DFT results

Within LAK on r²SCAN geometries, an O atom (neighbours In at 2.09 Å (which has 5 O), In at 2.20 Å (5 O), In at 2.23 Å (6 O), In at 2.30 Å (6 O); 2.4 Å from the defect) at an O vacancy (charge +1; the missing O was bonded to 2 In and 2 Ga; nearest metals Ga at 1.9 Å, In at 2.1 Å, Ga at 2.5 Å, In at 2.6 Å and Ga at 3.4 Å) in reduced-density amorphous InGaZnO4 (ρ = 5.53 g cm⁻³) (remark: not checked against measurements; a learned potential made the glass; this form is never the stable one in HSE06) is found to have an A_iso(¹⁷O) of -60.4 MHz, a smallest-magnitude principal component of the oxygen-17 hyperfine interaction of -52.2 MHz, an oxygen-17 principal hyperfine parameter A of intermediate magnitude of -52.2 MHz and a largest-magnitude principal value of the ¹⁷O hyperfine tensor of -76.7 MHz.